DFT results

According to DFT (r2SCAN), Sr2Pd4Ga3Sn in P-4m2 has a shear modulus of 23.5 GPa, a Young's modulus of 64.7 GPa, a Poisson ratio of 0.37, a density of 7.44 g/cm³, a hydrostatic bulk modulus of 85.2 GPa and a universal anisotropy index of 0.65.
According to DFT (r2SCAN), CaAg4Al6 in P-6m2 has a shear modulus of 19.1 GPa, a Young's modulus of 53.2 GPa, a Poisson ratio of 0.40, a density of 5.22 g/cm³, a hydrostatic bulk modulus of 85.1 GPa and a universal anisotropy index of 3.5.
According to DFT (r2SCAN), CaIr2GaGe in P4/nmm has a shear modulus of 48.0 GPa, a Young's modulus of 130 GPa, a Poisson ratio of 0.35, a density of 10.5 g/cm³, a hydrostatic bulk modulus of 145 GPa and a universal anisotropy index of 0.21.
At the DFT (r2SCAN) level, Mg3Ir2Cu in Cmmm shows a shear modulus of 65.6 GPa, a Young's modulus of 168 GPa, a Poisson ratio of 0.28, a density of 9.76 g/cm³, a hydrostatic bulk modulus of 128 GPa and a universal anisotropy index of 1.1.